Simulation summary

At the HSEsol level, vanadium incorporated on the tantalum sublattice (site 2 of 3) in Ta<sub>5</sub>Nb<sub>2</sub>C<sub>7</sub> [R-3m, No. 166] (20% V-doped) shows a D(E) averaged from about 0.4 eV below to about 0.4 eV above E<sub>F</sub> of 0.285 states/eV per atom.